Computed values

PET-MAD-S 1.6 (machine-learned potential) run on tin germanide SnGe11 [No. 156] finished: polycrystalline shear modulus in the Voigt-Reuss-Hill approximation = 34.49 GPa, Young's modulus (Voigt–Reuss–Hill average) = 86.05 GPa, elastic constant C11 = 104.9 GPa, elastic constant C12 = 36.57 GPa, elastic constant C13 = 24.72 GPa, elastic constant C33 = 129.8 GPa